DFT results

Q: What does LAK give for tin hafnium oxide (SnHfO4) [Pnc2]?
A: The calculated bandgap energy is 3.9 eV.

Q: What does PBEsol give for gold silver selenide (AuAgSe) [Pmmm] (at 15 GPa)?
A: The electronic density of states near the Fermi level (within about 0.2 eV) is 0.270 states/eV per atom.

As measured, BaCuSb (BeZrSi type, P63/mmc) at ambient pressure has a = 4.614, c = 9.412 Å.
Q: What does r²SCAN give for BaCuSb [P63/mmc] (at 1 GPa)?
A: The unit-cell edge length a is 4.573 Å, the mass per unit volume is 6.227 g/cm3, the mean nearest-neighbor separation is 2.944 Å and the mean bond length between the Sb site and its 3 nearest neighbours is 2.640 Å.

Q: What does LDA give for lead tantalum tin oxide (Pb2TaSnO6) [Fm-3m]?
A: The total DOS at the Fermi energy is 0.323 states/eV per atom.

Task: estimate the PBE result for strontium manganese cobalt oxide (Sr2MnCoO6) [Fm-3m] (-2.4% uniaxial strain along [110], other dimensions held).
Answer: mean nearest-neighbor separation 2.054 Å, minimum first-shell coordination distance d_min of O 1.900 Å and maximum first-shell O–neighbour separation r_max 1.931 Å

Task: estimate the MACE-MPA-0 (machine-learned potential) result for ordered LiTa0.5Nb0.5O3 [Fm-3m] (remark: without LO-TO splitting).
Answer: maximum zone-center phonon frequency (no LO-TO splitting) 957 cm^-1

When unstrained PbTiO3 (P4mm) is measured, the Young's modulus is 81 GPa (298 K). When unstrained PbTiO3 (cubic paraelectric, Pm-3m) is measured, the C11 is 234 GPa (783 K) and the C44 is 62 GPa (783 K). When unstrained PbTiO3 (phase not stated) is measured, the Poisson's ratio is 0.2 (approximate, ceramic with PbTiO3 main phase).
Task: estimate the PET-OMat-S (machine-learned potential) result for lead(II) titanate (PbTiO3) [Pm-3m] (on the lattice of PbZrO3).
Answer: GH 50.11 GPa, polycrystalline Young's modulus (Hill) 124.3 GPa, stiffness matrix element C11 117.5 GPa, stiffness matrix element C12 61.17 GPa, stiffness matrix element C44 73.67 GPa and Poisson's ratio from the Hill-averaged bulk and shear moduli 0.241

Q: What does PET-MAD-S 1.6+D3(BJ) (machine-learned potential) give for ordered KTa0.5Nb0.5O3 [P4/mmm] (at 8 GPa)?
A: The V/N is 12 Å³ per atom.

Task: estimate the MACE-MPA-0 (machine-learned potential) result for PbTi2SnO6 [P4/mmm].
Answer: ΔEf -2.4 eV per atom

Task: estimate the PBEsol result for intermetallic RePt2Ni [P4/mmm] (on the lattice of FePt2Ni).
Answer: ab-plane ρ × λ 4.886 10⁻¹⁶ Ω m² and ρλ along the c-axis 4.852 10⁻¹⁶ Ω m²

Q: What does PET-MAD-S 1.6 (machine-learned potential) give for rhodium niobium oxide (RhNbO4) [I41md]?
A: The V/N is 11 Å³ per atom.

Task: estimate the PBEsol result for copper indium tin antimonide (Cu2In2SnSb) [P-4m2].
Answer: electronic density of states near the Fermi level (within about 0.2 eV) 0.331 states/eV per atom